Computed values

Li2GaMnSe4 (P2/m), AFM, alternating (010) planes; GGA-PBEsol; magnetic moment 0.0 μB per atom